First-principles data

crystal; symmetry; case; theory; remark; result
InSbSe2Te; R3m; -; LDA; -; "Hill shear modulus 19.19 GPa; E_VRH 49.92 GPa; elastic stiffness c11 88.89 GPa; elastic stiffness c12 34.66 GPa; elastic stiffness c13 27.34 GPa; elastic stiffness c33 44.99 GPa"
half-Heusler ScNiSb; F-43m; -; HSE06; -; calculated minimum direct band gap 1.581 eV
RbLaTa2O7; P4/mmm; biaxially strained by +2% in the (110) plane; PET-OMAD-S (machine-learned potential); -; atomic volume 15.8 Å^3/atom
NiAg11Sn3Sb; Pm; -; MACE-MPA-0 (machine-learned potential); -; "Hill shear modulus 17.28 GPa; E_VRH 47.78 GPa; Poisson's ratio νH in the Hill approximation 0.383; longitudinal wave speed cL in a polycrystal 3.111 km s⁻¹; polycrystalline transverse sound velocity 1.356 km s⁻¹; elastic Debye temperature θD 170.8 K"
Pt3Ni4; C2/m; spins alternating (010) planes; PBEsol; -; highest spin moment of any atom 0.000 μB
MgCoO2; Pmn21; -; rigid-ion Morse (force field); "not the ground state; without LO-TO splitting"; highest Γ-point phonon frequency 615 cm^-1
ordered Mo0.5W0.5Te2; C2/m; -1.5% uniaxial deformation along [010]; rVV10; -; atomic volume 26.4 Å^3/atom
LuHg; Pm-3m; using the LuAu cell parameters; MACE-MPA-0 (machine-learned potential); -; bulk elastic modulus 104 GPa